Calculated properties

HSE06 run on Ba2HfS2Se2 (space group I4/mmm), biaxially strained by +1.2% in the (001) plane finished: wavenumber of the lowest-lying optical phonon at the Brillouin zone centre (negative if imaginary) = 54.40 cm⁻¹
LDA run on Sc2Fe3Ir (space group R-3m) (remark: doubtful: it includes the strain energy of another functional's geometry) finished: E_f = -0.51 eV atom⁻¹
PET-OMat-S (machine-learned potential) run on LaAuZnSb2 (space group P3m1) finished: bulk modulus = 50 GPa
r2SCAN+D3(BJ) run on Ta5Nb3Pt2 (space group Amm2) finished: average volume per atom = 17.2 Å3/atom
mBEEF run on LiSrCuF6 (space group P312) finished: E_f = -2.90 eV atom⁻¹
r2SCAN run on Ta8AlGaGe2 (space group P422), -1.2% biaxial strain in the (001) plane (remark: without LO-TO splitting) finished: ω_max(Γ) = 415 cm⁻¹
r2SCAN run on ScNbAs (space group P4/nmm) finished: unit cell dimension a = 3.856 Å, c = 7.451 Å, density ρ = 6.378 g/cm³, average nearest-neighbour interatomic distance = 2.758 Å
evGW0@r2SCAN run on Ge3Si (space group P3m1) (remark: doubtful) finished: theoretical bandgap = 0.83 eV
HSE06 run on SnSi3 (space group P2/m) finished: average volume per atom = 23.3 Å3/atom
r2SCAN+D3(BJ) run on Sc3Ru2Ga (space group P4/mmm) finished: average volume per atom = 16.8 Å3/atom
r2SCAN run on Ba2ZrPdO6 (space group Fm-3m) finished: average volume per atom = 13.7 Å3/atom
TM run on RbCdIrBr5Cl (space group P1) finished: E_f = -0.99 eV atom⁻¹
MACE-MPA-0 (machine-learned potential) run on Sr2IrAuC (space group P4/mmm) finished: C44 = 9.87 GPa, Poisson's ratio (Voigt–Reuss–Hill average) = 0.311, longitudinal wave velocity of the polycrystalline aggregate = 3.488 km/s, shear sound speed (polycrystalline) = 1.826 km/s, Debye temperature Θ_D from the average sound velocity = 211.2 K
PBEsol run on InGeSb (space group P213) finished: average volume per atom = 26.3 Å3/atom
PET-OMat-S+D3(BJ) (machine-learned potential) run on YTiBr2Cl4 (space group P1) finished: bulk modulus = 13 GPa
PBEsol+DMFT run on TiRhAg2 (space group I4/mmm) finished: largest long-lived d-shell local moment in the paramagnetic state = 0.178 μ_B, highest instantaneous on-site magnetic moment of the d electrons = 1.619 μ_B, quasiparticle mass renormalization = 1.194